Calculated properties

formula, symmetry, case, theory, result
Tl2SeCl4Br2, I4/mmm, (001)-plane biaxial strain: +3%, TM, hole eff. mass (directional harmonic avg.) 1.761 m0
B8N3As4Sb, P3m1, -, DFT (PBEsol), volume per atom 11.3 Å3/atom